Mg4ZnS2Se3 in Imm2, -0.75% biaxial strain in the (001) plane / DFT-LDA / theoretical energy gap: 2.18 eV
NiAu$_2$In in #123, keeping the PdAu$_2$In lattice / r2SCAN meta-GGA / unscreened plasma frequency along c: 5.197 eV / mean ρ$_0$ × λ over crystal directions: 10.85 10⁻¹⁶ Ω m² / basal-plane ρλ: 10.20 10⁻¹⁶ Ω m² / ρλ product along [001]: 12.44 10⁻¹⁶ Ω m²
In$_3$GaSb$_4$ in #166 / PET-OMat-S (machine-learned potential) / formation energy from the elements: 0.05 eV atom⁻¹
TaRuBi in #216 / r2SCAN meta-GGA / conduction-band effective mass: 0.20 mₑ
Y$_2$ZnIn$_3$ in #8, keeping the Ca$_2$ZnIn$_3$ lattice / r2SCAN meta-GGA / mean density of states in a window of roughly ±0.2 eV centred on E$_F$: 0.534 states/eV per atom / directionally averaged bare plasma frequency: 3.658 eV / mean ρ$_0$ × λ over crystal directions: 20.67 10⁻¹⁶ Ω m²
VS in P-6m2 / r2SCAN meta-GGA / formation energy from the elements: -1.01 eV atom⁻¹; vs measured: VS (phase not stated): formation enthalpy -188 kJ/mol (298 K)
Ge2In2STe4 in P-3m1 / HSE06 hybrid DFT (remark: doubtful) / theoretical direct band gap: 0.722 eV
K$_2$HgSnSe$_4$ in #121, at 1 GPa / r2SCAN meta-GGA (remark: without LO-TO splitting) / highest phonon wavenumber at q = 0 (without LO–TO splitting): 241 cm-1